At the DFT-PBEsol level, cubic TaBiBa2O6 shows a density of 8.015 g/cm³, a mean distance to the nearest neighbour of 2.226 Å, a lattice constant a of 8.574 Å and a mean distance from the Bi site to its 6 nearest neighbours of 2.303 Å.

At the DFT-r2SCAN level, cubic CrGe (chromium monogermanide) (P2_13, #198) ((001)-plane biaxial strain: +1%) shows a density of 7.332 g/cm³, a mean distance to the nearest neighbour of 2.479 Å, a shortest distance from Ge to its first shell of neighbours of 2.479 Å, a longest distance from Ge to its first shell of neighbours of 3.002 Å and a strain normal to the (001) plane of -0.480 %.

According to DFT-PBEsol, TiO2 (I4/mmm) has a density of 1.774 g/cm³, a mean distance to the nearest neighbour of 1.805 Å, a lattice constant a of 10.05 Å, a lattice constant c of 5.916 Å and a mean distance from the Ti site to its 4 nearest neighbours of 1.805 Å. In experiments on TiO2 (phase not stated), the density is 4.28 g/cm³ (300 K).

According to r²SCAN+D3(BJ), rhombohedral Zr3S3Se2Te (R3, #146) has a density of 4.786 g/cm³, a mean distance to the nearest neighbour of 2.627 Å, a lattice constant a of 6.515 Å, a lattice constant c of 18.56 Å and a mean distance from the Zr site to its 6 nearest neighbours of 2.663 Å.

According to DFT-r2SCAN, Co5NiPt3 (P31m) has a density of 13.77 g/cm³, a mean distance to the nearest neighbour of 2.482 Å, a lattice constant a of 4.570 Å, a lattice constant c of 6.257 Å, a mean distance from Ni to its 12 nearest neighbours of 2.591 Å and a mean distance from Co to its 12 nearest neighbours of 2.590 Å.

At the DFT-r2SCAN level, orthorhombic BaSnO3 (barium stannate) (Pnma, #62) shows a density of 5.524 g/cm³, a mean distance to the nearest neighbour of 2.093 Å, a lattice constant a of 13.73 Å, a lattice constant b of 4.203 Å, a lattice constant c of 6.334 Å and a mean distance from Sn to its 4 nearest neighbours of 2.017 Å. Experiment gives BaSnO3 (cubic, Pm-3m) a density of 7.24 g/cm³ (298 K).

At the DFT-r2SCAN level, hexagonal AuLuO2 (P6_3/mmc, #194) shows a density of 10.74 g/cm³, a mean distance to the nearest neighbour of 2.080 Å, a lattice constant a of 3.447 Å, a lattice constant c of 12.14 Å and a mean distance from the Au site to its 2 nearest neighbours of 2.030 Å.

According to DFT-r2SCAN, tetragonal Ag2PdY3 (P4/mmm, #123) has a density of 7.087 g/cm³, a mean distance to the nearest neighbour of 3.084 Å, a lattice constant a of 3.565 Å, a lattice constant c of 10.86 Å and a mean distance from the Ag site to its 14 nearest neighbours of 3.327 Å.